Simulation summary

ZnMn2Te3 (P-3m1) by PBEsol (remark: doubtful: it includes the strain energy of another functional's geometry) => ΔHf -0.02 eV/atom
potarite (HgPd) by PBEsol => ΔHf -0.23 eV/atom [expt.: formation enthalpy = -11.3 kcal/mol]
cubic SnHfSr2O6 (Fm-3m) by revTPSS (remark: doubtful: it includes the strain energy of another functional's geometry) => ΔHf -2.85 eV/atom
monoclinic ordered PbTe0.5S2.5 (C2/c) by MACE-MPA-0 (machine-learned potential) => ΔHf -0.09 eV/atom
monoclinic C3Si5 (Cm) by LDA (remark: doubtful: it includes the strain energy of another functional's geometry) => ΔHf 0.17 eV/atom
monoclinic Sn4Cu9Ag3 (Pm) by SevenNet-l3i5 (machine-learned potential) => ΔHf 0.03 eV/atom
trigonal Re2SSeTe2 (P3m1) by TPSS (remark: doubtful: it includes the strain energy of another functional's geometry) => ΔHf 0.06 eV/atom
VFeCl6, sheet by PBEsol => ΔHf -1.06 eV/atom
orthorhombic VWTi2Si4 (Pmmm) by revTPSS => ΔHf -0.44 eV/atom
Na2CeTe2F (Cmmm) by PBE => ΔHf -1.62 eV/atom
orthorhombic Al2Ga2Sb3As (Amm2) by PBE+D3 (remark: doubtful: it includes the strain energy of another functional's geometry) => ΔHf -0.20 eV/atom
hexagonal ReNBr (P-6m2) by r2SCAN (remark: doubtful: it includes the strain energy of another functional's geometry) => ΔHf 0.60 eV/atom
cubic Ti3SiGe4 (P-43m) by MACE-MPA-0 (machine-learned potential) => ΔHf 0.48 eV/atom
rhombohedral AuAg3SrSb2 (R3m) by MACE-MPA-0 (machine-learned potential) => ΔHf -0.30 eV/atom
Heusler YAu2In (Fm-3m) by PBEsol => ΔHf -0.74 eV/atom
monoclinic FeMnP2S6 (C2) by rev-vdW-DF2 => ΔHf -0.39 eV/atom